Computed values

1. Ge5Sn (space group Imm2): r²SCAN wavenumber of the lowest-lying optical phonon at the Brillouin zone centre (negative if imaginary) 66.81 1/cm, average lattice thermal conductivity at 300 K 27.99 W/m·K, average κL at 300 K (isotopically pure) 30.75 W/m·K
2. B2C2Cd (space group Pnnm): r²SCAN heat of formation 0.2 eV per atom